First-principles data

Ni on Al's site in Al4Sb3As (space group P-43m) (an ordered alloy) was studied in r2SCAN+rVV10 (remark: this charge state isn't settled), where its r_min(Ni–As), charge state q = +1 equals 2.35 Å, its off-centre displacement of the Ni atom at charge +1 equals 0.13 Å, its r_min(Ni–As), charge state q = 0 equals 2.37 Å and its off-centre displacement of the Ni atom at charge 0 equals 0.08 Å.